First-principles data

a-InGaZnO (In:Ga:Zn = 5:1:3), O atom (bonded to 1 In and 3 Zn; 3.05 Å from the defect) at an O vacancy holding one H (charge +1; as H on metal; the missing O was bonded to 2 In, 1 Ga and 1 Zn; nearest metals Ga at 2.0 Å, In at 2.3 Å, In at 2.5 Å, Zn at 2.5 Å and In at 3.4 Å)
functional: DFT-r2SCAN
remark: not checked against measurements; a learned potential made the glass; without the cell's charged background, about 0.2 eV higher per unit of positive charge; with the core hole its sign may differ
ΔE$_B$(O 1s, initial state) with respect to the pristine-film O average: 0.00 eV
O 1s binding energy shift in the initial-state approximation, relative to the same atom without the defect: 0.27 eV

Yb-doped polar orthorhombic Hf$_{0.5}$Zr$_{0.5}$O$_2$ (Pca2₁) with Yb on 6.25% of cation sites and charge-compensating vacancies on 1.56% of O sites, at zero stress, one Hf$_{15}$Zr$_{15}$Yb$_2$O$_{63}$ SQS realization, spatially uniform switching, roles of polar and spacer layers exchanged
functional: r2SCAN+rVV10
remark: not checked against measurements
ferroelectric switching barrier: 49.2 meV per formula unit
E$_{reversed}$ − E$_{initial}$ (dopants fixed in place): 14.7 meV per formula unit
half of the polarisation reversal 2P_s along the c-axis: 49.2 μC cm⁻²

trimethylaluminum (TMA) on F-terminated Si(111) (one F per top-layer Si atom), not dissociated, surface concentration 0.87E14 cm-2
functional: r2SCAN+rVV10
remark: not checked against measurements; an idealized termination
E(adsorbate/surface) − E(surface) − ½E(Al2Me6): 0.18 eV

cubic GaAs, $\mathrm{Li_{i}}$ center, defect charge of +1
functional: DFT-r2SCAN
remark: such values missed their lab check; one k-point can split like atoms by about 0.3 eV
ΔE$_B$(As 3d) relative to the perfect crystal (initial state, mean of 4 atoms 2.5 Å from the defect centre): 0.36 eV
ΔE$_B$(As 3d) relative to the perfect crystal (initial state, mean of 5 atoms 4.7 Å from the defect centre): 0.21 eV

TaN(100) (cubic, clean, distorted), N atom (bonded to 2 C and Hf, and to Ta of the surface; one of 3 alike) of intact adsorbed HfCp(NMe2)3, θ = 0.65 nm⁻²
functional: r2SCAN on r2SCAN+rVV10 geometries
remark: the thin slab distorts; the surface is metastable, as it has a lower form; a bond of the surface opens
initial-state Bader charge of N (no core hole): -1.26 e
final-state partial charge on N from Bader analysis, including the charge of the core hole: -1.20 e
Bader electron gain ΔN of the adsorbate in response to core ionization (overestimates the transferred charge): 0.57
full span of initial-state N 1s XPS shifts within the set of like atoms (highest − lowest): 0.36 eV

amorphous InGaZnO4 (cooled at 270 K/ps), O atom (bonded to 1 In and 2 Ga at 1.85 to 2.24 Å), defect-free, quenched sample 8
functional: DFT-r2SCAN
remark: such values missed their lab check; a learned potential made the glass
C_Q(¹⁷O): 5.32 MHz
EFG asymmetry parameter η: 0.54

C15 YAl$_2$, (001)-oriented single crystal, current direction [110], completely diffuse boundary scattering at the surfaces
functional: r2SCAN + a Boltzmann size-effect model
remark: not checked against measurements; its bulk resistivity comes from a calculation that missed its lab check
295 K resistivity of a square nanowire, 5 nm × 5 nm cross-section: 60.2 μΩ cm
295 K resistivity of a square nanowire, 10 nm × 10 nm cross-section: 44.8 μΩ cm
295 K resistivity of a square nanowire, 20 nm × 20 nm cross-section: 36.4 μΩ cm

Si(001)-(2×1) with all other surface sites capped by H, reaction SiCl4(g) → SiCl3* + Cl* (dissociative adsorption) at neighbouring atoms of two dimers in one row (bare Ge and bare Ge), surface cell area 2.36 nm²
functional: r2SCAN+rVV10
remark: this method missed its lab check on barriers; a barrierless path may exist
energy barrier measured from the adsorbed state: 0.39 eV
TS energy vs. separated reactants: 0.04 eV
ΔE‡_rev: 2.00 eV
energetic span of the reaction path (largest rise from any state to a later one): 0.39 eV

wurtzite GaN with Sc on 41.7% of the cation sites, (0001) film at +1% biaxial strain, one quasi-random Ga28Sc20N48 cell, lowest unconstrained path found for polarization reversal in 48 formula units
functional: r2SCAN+rVV10
remark: not checked against measurements
ferroelectric switching barrier: 69.8 meV per formula unit

m-HfO$_2$(-111) surface with mixed hydroxylation, 2.3 bridging and 2.3 terminal OH per nm², reaction O-H* + O-Hf(C5H5)(NMe2)2* → (O)2Hf(C5H5)(NMe2)* + HNMe2 (later ligand exchange; following O-H* + HfCp(NMe2)3 → O-Hf(C5H5)(NMe2)2* + HNMe2; the grafted Hf is bonded to two O of the surface), surface cell area 1.31 nm²
functional: ωB97M-V//r2SCAN+rVV10
remark: r2SCAN+rVV10 missed its lab check on barriers; a higher saddle may lie on the way
E$_{act}$: 1.08 eV
reverse barrier from the adsorbed products: 0.68 eV
overall kinetic barrier for reaction and desorption (largest cumulative climb between any state and a later one): 1.08 eV

hexagonal AlN in P6$_3$mc, no. 186, wurtzite-type, sheared along [0001] on (10-10) with the remaining stresses relaxed to zero
functional: DFT-r2SCAN
frequency of the softest non-translational phonon mode in a small supercell under 17.5% shear strain (negative values denote imaginary modes): 4.35 THz
frequency of the softest non-translational phonon mode in a small supercell under 24.5% shear strain (negative values denote imaginary modes): 3.37 THz

(101) surface of α-cristobalite SiO$_2$ with a single-silanol density of 4.9 nm⁻², C atom (in C6H18N3O3Sn; bonded to 2 H, N and O) of the adsorbed product of the step O-Sn(NMe2)3* + O3 → O-Sn(NMe2)2(NMeCH2-OOOH)* (earlier: Sn(NMe2)4 binds at O-H and loses NMe2 as HNMe2), θ = 0.61 nm⁻²
functional: PBEsol ΔSCF on r2SCAN+rVV10 geometries
remark: its lab check passed, but had no case like this; the product may have lower forms
C 1s binding energy (referenced to the vacuum level of the adsorbate-free surface, calibrated to one measured line): 293.03 eV